First-principles data

HSE06 hybrid DFT run on Si, Mo interstitial (Moᵢ), charge +1, spin 1/2, about C3v symmetry, nucleus: Si with 4 Si at 2.34 to 2.35 Å, 4.83 Å from the atom with the most spin (remark: sensitive to the k-mesh) finished: spin-up minus spin-down electron count in the atom's Voronoi cell = 0.053 electrons, PAW-sphere s spin population of the atom = 0.005 electrons, atomic p spin population ρ_p (PAW sphere) = 0.025 electrons, integrated d spin density inside the atomic PAW sphere = 0.001 electrons